Computed values

Pd₅NbZr₆ (space group Immm, #71) by DFT-r2SCAN => imaginary part of the interband dielectric function at 0.5 eV 107, imaginary part of the interband dielectric function at 0.75 eV 60, imaginary part of the interband dielectric function at 1 eV 44, imaginary part of the interband dielectric function at 1.25 eV 37, imaginary part of the interband dielectric function at 1.5 eV 28, imaginary part of the interband dielectric function at 2 eV 15
In₃Pd₂RhLa₃ (space group P6̄2m, #189) by DFT-r2SCAN => compression modulus 83 GPa
HfZrCo2 (space group P4/mmm) by DFT-r2SCAN => average QTAIM atomic volume of Hf 14.5 Å^3, average QTAIM atomic volume of Zr 14.1 Å^3, average QTAIM atomic volume of Co 18.2 Å^3
SnIr₄Sc₅ (space group P4/mmm, #123) by DFT-r2SCAN => ratio of absorption cross-section to particle volume for a small sphere suspended in water at wavelengths of 400 to 700 nm 18 μm²/μm³, ratio of absorption cross-section to particle volume for a small sphere suspended in water at wavelengths of 700 to 1350 nm 3.6 μm²/μm³
VTiRbBr₆ (space group C2/c, #15) by r²SCAN+U+rVV10 => me* at 3° from the (100) plane normal 8.6 m_0
In₃Ag₃Ba (space group Pmmn, #59) by DFT-r2SCAN => imaginary part of the interband dielectric function at 0.5 eV 90, imaginary part of the interband dielectric function at 0.75 eV 63, imaginary part of the interband dielectric function at 1 eV 48, imaginary part of the interband dielectric function at 1.25 eV 34, imaginary part of the interband dielectric function at 1.5 eV 23, imaginary part of the interband dielectric function at 2 eV 14
Cr₂Ag₂SbS₆ (space group C2/m, #12) by r²SCAN shifted to the HSE06 gap => calculated absorption onset energy minus bandgap 0.28 eV, direct absorption onset at α = 10 μm⁻¹ 2.13 eV, α_dir(589 nm) 6.1 per μm, ideal solar cell efficiency η (thickness L = 0.5 μm, direct absorption) 13.5 %
C₅H₆Br₂S₅ (space group P1̄, #2) by r²SCAN+rVV10 => calculated electronic band gap 1.6 eV